A neutral Ge interstitial in Si3CGe2 (Cm) (36-atom cell) was studied in PBEsol, where its electronic density of states near the Fermi level (within about 0.4 eV) equals 0.104 states/eV per atom.

Within mBEEF, LaCoGe2Si (Fmm2) is found to have an electronic density of states near the Fermi level (within about 0.4 eV) of 0.344 states/eV per atom.